Calculated properties

[DFT (PBE)] RuPd2NiGe2(001) (P-4m2), d_slab = 6.5 Å: specific surface energy = 1.14 J/m2
[vdW-DF-cx] CsCl-type HfRu(110), d_slab = 6.8 Å: specific surface energy = 2.84 J/m2
[DFT-LDA] Ba2AgSb(110) (Fm-3m), d_slab = 11.6 Å (remark: doubtful: it includes the strain energy of another functional's geometry): specific surface energy = 0.55 J/m2
[PET-OMAD-S (machine-learned potential)] RuIr(11-20) (R-3m), d_slab = 6.7 Å: specific surface energy = 3.20 J/m2
[MACE-MPA-0 (machine-learned potential)] WAlN2 (P3m1), (11-20) surface, 7.4 Å film: specific surface energy = 1.46 J/m2
[DFT (PBEsol)] face-centered cubic Pt(001), d_slab = 9.9 Å (remark: doubtful: it includes the strain energy of another functional's geometry): specific surface energy = 2.27 J/m2 [experiment: Pt (Fm-3m): mean surface energy = 2.28 J/m² (solid at melting point)]
[PET-OMat-S (machine-learned potential)] Ti3MoCo2(110) (Fmm2), d_slab = 6.4 Å: specific surface energy = 2.26 J/m2
[PET-OMAD-S (machine-learned potential)] ordered In0.5Al0.5P(11-20) (P3m1), d_slab = 8.0 Å: specific surface energy = 0.73 J/m2
[DFT (PBEsol)] Ti2CSi (Pmn21), (100) surface, 4.5 Å film (remark: doubtful: it includes the strain energy of another functional's geometry): specific surface energy = 2.73 J/m2
[PET-OMat-S (machine-learned potential)] B31 NiSi(001), d_slab = 8.3 Å: specific surface energy = 1.80 J/m2
[PBEsol+D3] Ga3PSb2(100) (I-4m2), d_slab = 8.5 Å (remark: doubtful: it includes the strain energy of another functional's geometry): specific surface energy = 0.73 J/m2
[DFT-LDA] CoNiSi4(110) (I4_1/amd), d_slab = 3.8 Å: specific surface energy = 1.89 J/m2
[PET-OMat-S (machine-learned potential)] Co2AgCu4(100) (C2/m), d_slab = 15.8 Å: specific surface energy = 1.81 J/m2
[DFT (PBE)] hexagonal LaCl3 (P63/m), (0001) surface, 4.4 Å film: specific surface energy = 0.07 J/m2
[DFT (PBE)] KMgAs (P4/nmm), (100) surface, 6.9 Å film: specific surface energy = 0.53 J/m2
[PET-OMat-S (machine-learned potential)] LaIrP (I41md), (110) surface, 8.7 Å film: specific surface energy = 1.01 J/m2